Simulation summary

* Mn2PtNi5 (space group No. 123): r2SCAN meta-GGA length of lattice vector a 3.636 Å, c-axis length 7.201 Å, ρ 10.44 g/cm^3, mean distance to the closest neighbouring atom 2.523 Å
* Hf3SnO8 (space group No. 25): DFT-LDA direction-averaged hole mass mh (harmonic mean) 1.374 m0
* Nb4C2PS (space group No. 187), -1.2% biaxial strain in the (0001) plane: PW91 N(E) within ~0.2 eV of EF 0.429 states/eV per atom
* Fe7Ru (space group No. 187): DFT (PBEsol) heat of formation 0.00 eV/atom